First-principles data

Mo impurity in VN (space group P-6m2) (chemical potentials bounded by the elemental phases or spontaneous vacancy formation, competing compounds not considered) was studied in RPBE on r2SCAN geometries (remark: the same calculation in r2SCAN missed its lab check), where its equilibrium activation energy Q for diffusion via V vacancies in the V-rich limit, measured from its lowest-energy site equals 6.42 eV and its equilibrium activation energy for diffusion by the V vacancy mechanism, relative to its most stable site (N-rich limit) equals 4.48 eV.
Fe impurity in V2N (space group P-31m) (chemical potentials bounded by the elemental phases or spontaneous vacancy formation, competing compounds not considered) was studied in RPBE on r2SCAN geometries (remark: the same calculation in r2SCAN missed its lab check), where its equilibrium activation energy Q for diffusion via V vacancies in the V-rich limit, measured from its lowest-energy site equals 4.56 eV and its equilibrium activation energy for diffusion by the V vacancy mechanism, relative to its most stable site (N-rich limit) equals 3.29 eV.